DFT results

compound  case  method  remark  electric quadrupole coupling constant C_Q of the O-17 nucleus [MHz]  η_Q
low-density amorphous InGaZnO₄ (5.53 g/cm³)  O atom (bonded to 1 In and 3 Zn at 2.00 to 2.14 Å), undefected host, quenched structure no. 1  r²SCAN  such values missed their lab check; a learned potential made the glass  3.13  0.53